first intermediate in the aqueous cleavage of the Si-Ge bond of SiH2(GeH3)-GeH3 (a cluster model of SiGe) by HO2⁻ (keeping its O-O bond), 3 further explicit waters, etchant at 1 mol/L, associative path; at this point: adduct
functional: ωB97M-V/SMD//B3LYP-D4
Si(central)–Ge(leaving) Wiberg index: 0.69
intrinsic atomic orbital (IAO) charge on the Si center: 0.61 e
partial charge on the leaving germanium from intrinsic atomic orbital analysis: -0.04 e
Wiberg bond index (WBI) for the new Si-O bond: 0.42

GaEt3 adsorbed on hydroxylated hexagonal La2O3(0001), with 10.0 OH per nm², coverage 0.83 per nm², intact
functional: r2SCAN+rVV10
remark: one of several forms of this termination; the surface is metastable, as it has a lower form
E_def,surf: 0.37 eV
molecular deformation energy on adsorption: 0.53 eV
interaction energy of the deformed adsorbate and surface: -2.65 eV
dispersion component of the adsorption energy from the nonlocal correlation functional: -0.55 eV

dissociative (e,2e) ionization of gas-phase Rh(OH) to OH⁺ and neutral Rh
functional: B2GP-PLYP-D3(BJ)//ωB97X-D3(BJ)
remark: not checked against measurements; a ground state's spin is unsure; an atom's spin-orbit lowering may be too small
thermodynamic threshold (T = 0 K): 15.88 eV

amorphous HfO2 with 6.7 OH per nm², reaction O-H* + BCl3 → O-BCl2* + HCl, 1.19 nm² cell, gas at 10 Pa
functional: transition-state theory on optB88-vdW//r2SCAN+rVV10
remark: r2SCAN+rVV10 missed its lab check on sticking probabilities; includes a surface proton's move; one patch of a glass that a learned potential made; the products lie above the transition state; the saddle covers only an earlier part of the step; with estimated vibrations
Arrhenius activation energy of the reaction from the adsorbed state at 250 °C: 0.33 eV
common logarithm of the forward reaction rate coefficient (per second, from the adsorbed state) at 250 °C: 10.0

the reaction BHOH* → BH* + OH* on Mo(321)
functional: optB88-vdW//rev-vdW-DF2
remark: not checked against measurements
reaction energy at infinite separation of the adsorbed species: -0.62 eV

OH-terminated α-cristobalite SiO2(101) bearing 4.9 single Si–OH groups per square nanometer, N atom (in C16H41N4Nb; bonded to C and Nb) of reacted Nb(NtBu)(NEt2)3 (turned into C16H41N4Nb (with H2 from the slab, on O)), coverage 0.61 per nm²
functional: r2SCAN ΔSCF on r2SCAN+rVV10 geometries
remark: its lab check passed, but had no case like this; other products may be lower
N 1s XPS binding energy referred to the vacuum level of the surface before adsorption and calibrated to a single measured peak: 403.07 eV

gaseous Zn(OH)(hfac), name: (hexafluoroacetylacetonato)(hydroxo)zinc
functional: ωB97M-V//ωB97X-D3(BJ)
C-centred 2p character of the orbital holding the additional electron in the structurally relaxed anion: 62 %
O-centred 2p character of the orbital holding the additional electron in the structurally relaxed anion: 28 %
F-centred 2p character of the orbital holding the additional electron in the structurally relaxed anion: 5 %
portion of the geometry-optimised anion's extra-electron orbital falling outside the shells occupied in the free atoms: 4 %
root-mean-square orbital radius r_rms of the excess electron (relaxed anion): 2.0 angstrom

clean Si(001)-(2×1) under −3.0% biaxial strain, reaction Pb (adatom) + Si (top layer) → Pb (top layer) + Si (adatom) (an adatom's exchange into the top layer), 2.22 nm² cell
functional: HSE06-D3(BJ)//r2SCAN+rVV10
remark: not checked against measurements; a structure isn't fully relaxed
forward activation energy: 1.56 eV
backward reaction barrier: 1.10 eV

bare Rh(111), Ru atom (bonded to 7 C, and to 3 Rh of the surface) of intact adsorbed Ru(EtCp)2, coverage 1.01 per nm²
functional: r2SCAN+rVV10
remark: partly dissociated, with a bond stretched by over 18%
d_min(Ru–C): 2.09 angstrom
distance from Ru to its farthest bonded C neighbor: 2.34 angstrom
shortest Ru–Rh_surf bond distance: 2.53 angstrom
Ru-Rh bond length to surface (max): 2.98 angstrom
height z (z = 0 at the top heavy atom of the adsorbate-free surface): 2.3 angstrom

intermediate in the aqueous cleavage of the Ge-Ge bond of GeH(SiH3)2-GeH3 (a cluster model of SiGe) by HF2⁻, 3 further explicit waters, etchant at 1 mol/L, direct path with no adduct; at this point: with the bond broken and a new group on the center
functional: B3LYP-D4/C-PCM
Ge-Ge bond distance (bond to the leaving group): 3.593 angstrom
length of the new Ge-F bond: 1.911 angstrom
∠(new ligand–central atom–leaving group): 167 degrees

amorphous-phase InGaZnO4, O atom (bonded to 1 Ga and 3 Zn; 3.75 Å from the defect) at interstitial H (charge -1; as a hydroxyl; nearest metals Ga at 2.4 Å, Ga at 2.4 Å, Zn at 2.6 Å, Zn at 3.1 Å and Zn at 3.1 Å)
functional: DFT (r2SCAN)
remark: not checked against measurements; a learned potential made the glass; metals trap two of the electrons, and in HSE06 such forms are almost never as stable as charge +1; includes a lasting rearrangement of the glass; without the cell's charged background, about 0.2 eV higher per unit of positive charge; with the core hole its sign may differ
initial-state O 1s binding energy relative to the average for oxygen in the defect-free film: 0.15 eV
O 1s binding energy shift in the initial-state approximation, relative to the same atom without the defect: 0.09 eV

the gas-phase dissociative electron attachment e⁻ + InMe2(NEt2) → InMe2 + NEt2⁻
functional: B2GP-PLYP-D3(BJ)//ωB97X-D3(BJ)
remark: not checked against measurements
thermodynamic threshold (T = 0 K): 2.05 eV